HSE12 gives Hf4InAl (P-6m2) a volume of 20.9 Å3/atom.
PBEsol predicts that zinc-blende Si0.5Ge0.5 (at 1.5 gigapascals) has a volume of 20.9 Å3/atom.
MACE-MPA-0 (machine-learned potential) gives AgCd2GaO4 (Pmn21) a volume of 15.6 Å3/atom.
TM predicts that InGe (Fd-3m) has a volume of 21.3 Å3/atom.
HISS predicts that CaAg3Ga2 (Cmmm) has a volume of 19.9 Å3/atom.
r2SCAN gives LuWO4 (P2/c) (at 10 gigapascals) a volume of 11.2 Å3/atom.
PBEsol+D3 predicts that Ga2AlBN4 (P-42m) (ε_biax = +0.75% in the (001) plane) has a volume of 9.8 Å3/atom.
PBEsol predicts that ordered Mg0.5Hg0.5SnAs2 (I-4) has a volume of 27.8 Å3/atom.
PET-OMat-S (machine-learned potential) gives Ru7Rh (Fm-3m) a volume of 13.8 Å3/atom.
PET-OMAD-S (machine-learned potential) gives NaCuC2 (P4/mmm) (ε_biax = -1% in the (110) plane) a volume of 16.7 Å3/atom.
PET-OMat-S (machine-learned potential) predicts that MoW2RuCN (Imm2) has a volume of 12.2 Å3/atom.
HSE12s gives Rb2KAu3Bi2 (R-3m) (at 3 gigapascals) a volume of 30.5 Å3/atom.